Calculated properties

We ran a learned potential on Li2TmCuO4 in C2/m and found that its energy difference E$_{alt}$ − E$_{crystal}$ for the most stable alternative structure found by a search (both relaxed solely with a machine-learning potential) is -32 meV atom⁻¹.